Mn3P in I-4 | DFT (r2SCAN) | total magnetic moment per atom: 2.35 μB/atom
Rh2NiSn in Fm-3m, (110) surface, 8.6 Å film | DFT (r2SCAN) | total magnetic moment per atom: 0.43 μB/atom
Co3Ag3Cu in R3m | DFT-LDA | total magnetic moment per atom: 0.69 μB/atom
Fe10Si, (100) film, about 10 Å thick, with Ru for the outermost Fe | DFT (r2SCAN) | total magnetic moment per atom: 2.28 μB/atom
SmTlSe2 (11-20) in No. 166, film thickness 4.2 Å | DFT (r2SCAN) | total magnetic moment per atom: 1.25 μB/atom
MnRhTe, (110) thin film, about 11 Å thick, orientation given in the ordered crystal's axes, with cadmium in place of the outermost manganese | DFT (PBEsol) | total magnetic moment per atom: 0.75 μB/atom
FeNi2 in Cmcm, (001) surface, 7.0 Å film | DFT (PBEsol) | total magnetic moment per atom: 1.36 μB/atom
silver nickel oxide (001) in No. 15, film thickness 5.0 Å | DFT (PBEsol) | total magnetic moment per atom: 0.25 μB/atom
MnFe2 (001) in No. 69, film thickness 17.9 Å | DFT-LDA | total magnetic moment per atom: 1.65 μB/atom
Mo4CoGaSe8 in No. 216 | hybrid DFT (HSE06) | total magnetic moment per atom: 0.14 μB/atom
Y2CoNi3Si3Ge in No. 115 | DFT (r2SCAN) | total magnetic moment per atom: 0.11 μB/atom
MgY2MnB in No. 123 | DFT (r2SCAN) | total magnetic moment per atom: 0.43 μB/atom